Calculated properties

formula	symmetry	case	functional	result
YPt₄In₄	#194	-	r2SCAN	ε1 at 633 nm -5.3; ε″(633 nm) 17
NaNp₂F₈	#12	-	r2SCAN+U	bare plasma frequency ωpl 0.38 eV; r.m.s. Fermi speed 0.27 ×10⁵ m/s; interconnect figure of merit ρλ 99.9 ×10⁻¹⁶ Ω m²; plasma frequency along the direction where it is lowest 0.16 eV; plasma frequency along the direction where it is highest 0.49 eV; resistivity–mean free path product along the best axis 61.8 ×10⁻¹⁶ Ω m²
HfCrAl₅	#123	-	r2SCAN	net spin moment 0.4 μB/atom
AuCu3-type YPd₃	-	-	r2SCAN	bare plasma frequency ωpl 4.70 eV; r.m.s. Fermi speed 7.14 ×10⁵ m/s; interconnect figure of merit ρλ 16.6 ×10⁻¹⁶ Ω m²
Y₄Rh₂Pd	#122	-	r2SCAN	mean net atomic charge of Y from Bader analysis 1.56 e; mean net atomic charge of Rh from Bader analysis -2.18 e; mean net atomic charge of Pd from Bader analysis -1.87 e
La₂CuIn₇	#99	-	r2SCAN	unscreened plasma energy of the conduction electrons 3.32 eV; unscreened plasma energy (minimum over polarisation directions) 2.18 eV; lowest volume plasmon energy Ep 11.59 eV; LSPR quality factor −ε′/ε″ (λ = 633 nm) 0.18; solar absorptance αs (opaque) 35 %; light transmittance τv of a 10 nm layer 17 %
LaZn2Ge2	P4/nmm	-	r2SCAN	absorption cross section per unit volume of a small sphere in water from 400 to 700 nm 12 μm²/μm³; absorption cross section per unit volume of a small sphere in water from 700 to 1350 nm 4.1 μm²/μm³
Mn₃Co₂	#166	-	r2SCAN	electric field gradient Vzz at Co 0.58 ×10²¹ V/m²; EFG asymmetry parameter η at the Co site 0.00; magnitude of e²qQ/h at the Co site 5.86 MHz; highest NQR transition frequency for Co 1.26 MHz
Ba₃CrPu₂O₉	#156	-	r2SCAN+U	Cr–O nearest-neighbor distance 1.99 Å; Pu–O nearest-neighbor distance 2.13 Å; Ba–O nearest-neighbor distance 2.93 Å
Cu₃Si	#25	-	r2SCAN	spectral reflectance R(λ) at 450 nm 57 %; spectral reflectance R(λ) at 550 nm 66 %; spectral reflectance R(λ) at 633 nm 73 %; spectral reflectance R(λ) at 650 nm 73 %
SrCuZrS₃	#63	-	r2SCAN	Fermi-level DOS projected onto Sr 4d orbitals (per eV per Sr atom) 0.11; Fermi-level DOS projected onto Cu 3d orbitals (per eV per Cu atom) 0.057; Fermi-level DOS projected onto Zr 4d orbitals (per eV per Zr atom) 1.48; Fermi-level DOS projected onto S 3p orbitals (per eV per S atom) 0.086
Mg6Cd2Ga	P-62m	-	r2SCAN	(ρλ)_max (worst transport axis) 15.7 ×10⁻¹⁶ Ω m²
Y₂Pd₂Sn	#15	recoil-free γ-ray resonance absorption by tin-119	r2SCAN	Sn IS vs. CaSnO₃ or SnO₂ 1.58 mm/s; electric quadrupole splitting at the tin nucleus 0.12 mm/s; electric field gradient Vzz at Sn -1.26 ×10²¹ V/m²; EFG asymmetry parameter η at the Sn site 0.88
BaSrSnO₄	#63	-	r2SCAN	pressure derivative of the band gap 73.0 meV/GPa; calculated bandgap volume deformation potential αV -8.57 eV; calculated aV (lowest direct gap) -8.57 eV; hydrostatic bulk modulus 117 GPa
BaAs₂P	#12	-	r2SCAN+rVV10	b-axis hole mass mh,b 0.28 m₀; hole effective mass at 5° from the a axis 0.78 m₀; effective hole mass along a direction tilted 5° from the normal to the a–b plane 2.8 m₀
Ti₃MnPt₁₂	#123	-	r2SCAN	electric field gradient Vzz at Mn 1.00 ×10²¹ V/m²; EFG asymmetry parameter η at the Mn site 0.08; magnitude of e²qQ/h at the Mn site 7.95 MHz; highest NQR transition frequency for Mn 2.38 MHz